DFT results

arsenopyrite-type FeSbS by GGA-PBE -> density 6.95 g/cm³, energy above competing phases -19 meV/atom, cohesive energy 3.92 eV/atom; vs experimental value: density = 6.72 g/cm³ (gudmundite)
ScCoAl2 [Cmcm] by r²SCAN -> density 4.17 g/cm³, energy above competing phases 28 meV/atom, cohesive energy 4.49 eV/atom, states at Fermi level 0.68 per eV per atom